- SiO2 on 4H-SiC(1-100), O atom (bonded to 2 Si at 1.65 Å with an angle of 116°; bonded to the added Si; 1.6 Å into the amorphous SiO2 from the interface) at Si on C's site (charge 0; 0.2 Å into the amorphous SiO2 from the interface) in a stack: r2SCAN ΔSCF on HSE06 geometries (remark: atoms' shifts narrowly missed their lab check; one small model of the interface) O 1s chemical shift from the average binding energy in the bulk-like region of the amorphous SiO₂ in the absence of the defect -0.88 eV
- hydroxylated hexagonal La₂O₃(0001) (10.0 OH/nm²), surface O atom (bonded to 3 La, and to Ta of the adsorbate; 0.2 Å below the adsorbate-free surface's top heavy atom) beside the adsorbed product of the step O-H* + O-Ta(NMe2)4* → (O)2Ta(NMe2)3* + HNMe2 (earlier: Ta(NMe2)5 binds at O-H and loses NMe2 as HNMe2), adsorbate coverage of 0.83 per nm²: PBEsol ΔSCF on r2SCAN+rVV10 geometries (remark: its lab check passed, but had no case like this; one of several forms of this termination; the surface is metastable, as it has a lower form; the substrate's O line converged slowly; the product may have lower forms; a little less sure, as it converged slowly) ΔE_B(O 1s) relative to the substrate line 0.41 eV
- amorphous Ga-Zn oxide (Ga:Zn = 1:1), O atom (of a hydroxyl; neighbours Ga at 1.86 Å (which has 4 O), Zn at 2.02 Å (4 O); H at 0.986 Å; 0.99 Å from the defect) at interstitial H (charge +1; as a hydroxyl; nearest metals Ga at 2.3 Å, Ga at 2.3 Å, Zn at 2.4 Å, Ga at 2.7 Å and Zn at 3.0 Å): r2SCAN ΔSCF (remark: a learned potential made the glass; includes a lasting rearrangement of the glass; without the cell's charged background, about 0.2 eV higher per unit of positive charge) O 1s chemical shift in binding energy, referenced to the average of all O sites in the defect-free film 1.13 eV
- amorphous In-Ga oxide (In:Ga = 1:5), O atom (neighbours Ga at 1.85 Å (which has 5 O), Ga at 1.88 Å (5 O), Ga at 1.94 Å (4 O); 2.62 Å from the defect) at an O vacancy (charge 0; the missing O was bonded to 3 Ga; nearest metals Ga at 1.5 Å, Ga at 1.6 Å, Ga at 2.1 Å, Ga at 3.3 Å and Ga at 3.4 Å): r2SCAN ΔSCF (remark: not checked against measurements; a learned potential made the glass) O 1s chemical shift in binding energy, referenced to the average of all O sites in the defect-free film 0.34 eV
- gaseous 2,2,2-trifluoroethanol (CF3CH2OH), O atom (bonded to H and C), single molecule in vacuum: CCSD(T) with a fixed core hole on r2SCAN+rVV10 geometries ΔE_B(O 1s) relative to O bound to 2 H in H₂O(g) 0.06 eV
- non-crystalline In–Ga–Zn oxide with [In]:[Ga]:[Zn] = 2:1:2, O atom (of those within 4 Å) whose 1s level changes most at an O vacancy (charge 0): r2SCAN ΔSCF (remark: not checked against measurements; a learned potential made the glass; some sites may ionize in a larger cell; some sites include a lasting rearrangement of the glass) O 1s core-level shift (CLS) averaged over 27 sites and referenced to the mean O binding energy in the defect-free film 0.00 eV, lowest O 1s core-level shift among 27 sites, relative to the mean O 1s binding energy of the defect-free film -0.49 eV, E_b(O 1s, highest of 27 sites) − E_b(O 1s, defect-free film mean) 0.49 eV, 1-sigma scatter of the oxygen 1s core-electron binding energy shift (ΔCEBE) across 27 sites 0.26 eV, O 1s ⟨ΔE_b⟩ over the 5 sites with bonds to 2 In, 1 Ga and 1 Zn (zero at the mean O binding energy of the film without defects) 0.05 eV
- monoclinic HfO2(001) on amorphous SiO2, O atom (bonded to 4 Hf at 2.07 to 2.35 Å; 2.6 Å from the defect's centre; 2.4 Å into the monoclinic HfO2 from the interface) at an O vacancy (charge +2; 3.5 Å into the monoclinic HfO2 from the interface) in a stack: r2SCAN ΔSCF on HSE06 geometries (remark: atoms' shifts narrowly missed their lab check; one small model of the interface; atoms move off their sites; the defect has rebonded away from its first site) O 1s core-electron binding energy (CEBE) minus its mean inside the monoclinic HfO₂ without the defect 1.19 eV
- non-crystalline ZrO₂ layer over a non-crystalline Al₂O₃ underlayer, O atom (bonded to 3 Zr at 1.96 to 2.27 Å; 1.7 Å from the defect's centre; 0.5 Å into the amorphous ZrO2 from the interface) at an O vacancy (charge +2; 0.9 Å into the amorphous Al2O3 from the interface) in a stack: r2SCAN ΔSCF on HSE06 geometries (remark: atoms' shifts narrowly missed their lab check; one small model of the interface; includes a wider rearrangement of the stack; atoms move off their sites) O 1s chemical shift from the average binding energy in the bulk-like region of the amorphous ZrO₂ in the absence of the defect 0.34 eV
- non-crystalline HfO₂ layer over a non-crystalline Al₂O₃ underlayer, O atom (bonded to 3 Al at 1.73 to 1.94 Å; 3.7 Å from the defect's centre; 3.7 Å into the amorphous Al2O3 from the interface) at interstitial H (charge -1; 4.7 Å into the amorphous Al2O3 from the interface) in a stack: HSE06 ΔSCF (remark: atoms' shifts narrowly missed their lab check; one small model of the interface; not converged with the cell's size) O 1s chemical shift from the average binding energy in the bulk-like region of the amorphous Al₂O₃ in the absence of the defect -0.32 eV
- non-crystalline In–Ga–Zn oxide with [In]:[Ga]:[Zn] = 2:1:3, O atom (neighbours Zn at 2.00 Å (which has 4 O), In at 2.12 Å (5 O), In at 2.20 Å (4 O), Zn at 2.27 Å (5 O); 2.88 Å from the defect) at an O vacancy (charge 0; the missing O was bonded to 3 In and 1 Zn; nearest metals Zn at 1.9 Å, In at 1.9 Å, In at 2.1 Å, In at 2.3 Å and Ga at 3.3 Å): HSE06 ΔSCF on r2SCAN geometries (remark: not checked against measurements; a learned potential made the glass) O 1s chemical shift in binding energy, referenced to the average of all O sites in the defect-free film -0.78 eV
- amorphous gallium-zinc oxide (2:1 Ga:Zn), O atom (neighbours Ga at 1.85 Å (which has 4 O), Ga at 1.86 Å (4 O), Ga at 1.98 Å (4 O)), quenched sample no. 7, free of defects: r2SCAN ΔSCF (remark: not checked against measurements; a learned potential made the glass) O 1s chemical shift in binding energy, referenced to the average of all O sites in the defect-free film 0.59 eV
- sapphire (Al₂O₃), defect pair of magnesium replacing aluminum and nitrogen replacing oxygen, charge +2, atom: O with 1 N at 1.50 Å, 2 Al at 1.91 to 2.01 Å and 1 Mg at 2.07 Å, 1.5 Å from the defect: r2SCAN ΔSCF (remark: such values missed their lab check) O 1s core-electron binding energy shift (ΔCEBE) relative to the pristine lattice 3.00 eV, O 1s BE shift due to initial-state effects, relative to the perfect lattice 3.49 eV, final-state contribution to the O 1s core-level shift relative to the perfect crystal -0.49 eV
- SiO2 on Si(001), O atom (bonded to 1 H at 1.00 Å and 1 Si at 1.59 Å with an angle of 117°; 3.3 Å from the defect's centre; 4.0 Å into the amorphous SiO2 from the interface) at a Si dangling bond (backed by three O) with added S (charge -1; 2.9 Å into the amorphous SiO2 from the interface) in a stack: HSE06 ΔSCF (remark: atoms' shifts narrowly missed their lab check; one small model of the interface) O 1s chemical shift from the average binding energy in the bulk-like region of the amorphous SiO₂ in the absence of the defect -1.80 eV
- amorphous InGaZnO4 with 6.9 OH per nm², O atom (in C4H11O3Si; bonded to C and Si) of the adsorbed product of the step O-Si(OEt)3* + H2O → O-Si(OH)(OEt)2* + EtOH (earlier: Si(OEt)4 binds at O-H and loses OEt as EtOH), coverage 0.86 per nm²: HSE06 ΔSCF on r2SCAN+rVV10 geometries (remark: not checked against measurements; one small patch, and a learned potential made the glass; the surface is metastable, as it has a lower form; the product may have lower forms) O 1s BE shift from O bonded to C and Si in TEOS vapor -1.10 eV
- amorphous Al2O3 on amorphous In3GaZn2O8, O atom (bonded to 1 H at 0.98 Å, 1 Ga at 1.97 Å, 1 Zn at 2.02 Å and 1 In at 2.42 Å; bonded to the added H; 1.6 Å into the amorphous In3GaZn2O8 from the interface) at an In vacancy with added H (charge +1; spin moment 1 μB; 1.6 Å into the amorphous In3GaZn2O8 from the interface) in a stack: r2SCAN ΔSCF on HSE06 geometries (remark: atoms' shifts narrowly missed their lab check; one small model of the interface; the mean of any spin-split line; the passivant doesn't stay bonded at the defect) O 1s BE shift vs. the same atom without the defect 2.32 eV
- non-crystalline In–Ga–Zn oxide with [In]:[Ga]:[Zn] = 5:1:3, O atom (of those within 4 Å) whose 1s level changes most at an O vacancy holding two H (charge 0): HSE06 ΔSCF on r2SCAN geometries (remark: not checked against measurements; a learned potential made the glass; some sites include a lasting rearrangement of the glass) O 1s core-level shift (CLS) averaged over 6 sites and referenced to the mean O binding energy in the defect-free film -0.16 eV, lowest O 1s core-level shift among 6 sites, relative to the mean O 1s binding energy of the defect-free film -0.96 eV, E_b(O 1s, highest of 6 sites) − E_b(O 1s, defect-free film mean) 0.42 eV, 1-sigma scatter of the oxygen 1s core-electron binding energy shift (ΔCEBE) across 6 sites 0.59 eV